Computed values

TiSi₂ [Cmcm], Cr diffusion by exchange with a vacancy, replacing titanium, paired with a titanium vacancy, axes a < c < b, rich limits from the pure elements or spontaneous vacancy formation, competing compounds not considered by optB86b-vdW on r2SCAN geometries (remark: the same calculation in r2SCAN missed its lab check; an upper bound; diffusion in real samples may be far faster) -> Ea for diffusion, equilibrium cv, Ti-rich 7.22 eV, Ea for diffusion, equilibrium cv, Si-rich 5.52 eV
Si₀.₅Ge₀.₅(100)-2×1:H (one per dimer atom) after H→Cl exchange at 1.6 per nm², recoil ejection of SiCl from the surface, 8.05 eV of recoil energy imparted along the outward normal to the entire SiCl moiety, attached via 3 Si–Ge bonds with its Si lying 1.94 Å beneath the topmost atom, 1.22 nm² simulation cell, 0 K, single run by r2SCAN molecular dynamics -> backward pull on the SiCl unit 10.32 fs into the trajectory 3.20 eV/Å, backward pull on the SiCl unit 23.74 fs into the trajectory 4.17 eV/Å, backward pull on the SiCl unit 36.57 fs into the trajectory 2.44 eV/Å, backward pull on the SiCl unit 54.17 fs into the trajectory 1.67 eV/Å, backward pull on the SiCl unit 73.97 fs into the trajectory 1.23 eV/Å, backward pull on the SiCl unit 98.17 fs into the trajectory 0.85 eV/Å